Simulation summary

Crystal & Space group & System & experiment & Method & Remark & Result \\
\hline
ZrSe2Br2 & No. 12 & neutral Se self-interstitial, 30-atom cell & - & DD-RSH-CAM & - & theoretical maximum gap around the Fermi energy 2.255 eV; theoretical HOMO-LUMO gap 2.255 eV \\
Ba3YSb3 & No. 15 & neutral Y vacancy, 28-atom cell & - & SCAN+rVV10 & - & theoretical maximum gap around the Fermi energy 0.639 eV; theoretical HOMO-LUMO gap 0.000 eV \\
Sr3Lu4O9 & No. 146 & - & - & DD-RSH-CAM & - & theoretical maximum gap around the Fermi energy 6.563 eV; theoretical HOMO-LUMO gap 6.563 eV \\
Pb7SnS6Se2 & No. 10 & - & - & Hartree-Fock & - & theoretical maximum gap around the Fermi energy 4.988 eV; theoretical HOMO-LUMO gap 4.988 eV \\
In4Ga2P3As3 & P-4m2 & - & - & TM & - & theoretical maximum gap around the Fermi energy 0.501 eV; theoretical HOMO-LUMO gap 0.501 eV \\
Cd4OF6 & No. 137 & - & - & r²SCAN+rVV10 & - & theoretical maximum gap around the Fermi energy 2.461 eV; theoretical HOMO-LUMO gap 2.461 eV \\
NaSr3RuO6 & No. 167 & Fe substitutional on Ru, 1 in 4 & - & r²SCAN50 & not the ground state & theoretical maximum gap around the Fermi energy 4.977 eV; theoretical HOMO-LUMO gap 4.977 eV; total spin magnetic moment of the cell 12 Bohr magnetons; largest local magnetic moment (spin contribution) 3.614 Bohr magnetons \\
In3Ga2Al3As8 & No. 16 & Sn substitutional on In (site 2 of 3), 1 in 6 & - & r²SCAN & - & theoretical maximum gap around the Fermi energy 0.830 eV; theoretical HOMO-LUMO gap 0.000 eV \\
Y6NiBr10 & P-1 & - & - & DD-RSH-CAM & - & theoretical maximum gap around the Fermi energy 1.410 eV; theoretical HOMO-LUMO gap 1.410 eV \\
stibnite antimony trisulfide & - & - & band gap 1.7 eV (orthorhombic, 300 K) & r²SCANh & - & theoretical maximum gap around the Fermi energy 1.921 eV; theoretical HOMO-LUMO gap 1.921 eV \\
Cd3HgZn2Te6 & No. 6 & - & - & WC & - & theoretical maximum gap around the Fermi energy 0.311 eV; theoretical HOMO-LUMO gap 0.311 eV \\
cubic strontium titanate & - & Ir substitutional on Ti, 1 in 8 & undoped SrTiO3 (perovskite, Pm-3m): band gap 3.3 eV & HSE06 & doubtful & theoretical maximum gap around the Fermi energy 0.892 eV \\
Cd2HgSeTe2 & No. 5 & As substitutional on Te, 1 in 8 & - & r²SCAN & - & theoretical maximum gap around the Fermi energy 0.540 eV; theoretical HOMO-LUMO gap 0.000 eV \\
Mo3S2Se4 & - & two-dimensional (2D) nanosheet & - & PBEsol & - & theoretical maximum gap around the Fermi energy 1.657 eV; theoretical HOMO-LUMO gap 1.657 eV \\
hexagonal magnesium boron nitride & - & - & - & RS-DDH & - & theoretical maximum gap around the Fermi energy 3.375 eV; theoretical HOMO-LUMO gap 3.375 eV \\
H2MnPCO6 & No. 12 & Cd substitutional on Mn, 1 in 4 & - & HSE03 & - & theoretical maximum gap around the Fermi energy 4.176 eV; theoretical HOMO-LUMO gap 4.176 eV; total spin magnetic moment of the cell 15 Bohr magnetons; largest local magnetic moment (spin contribution) 4.479 Bohr magnetons \\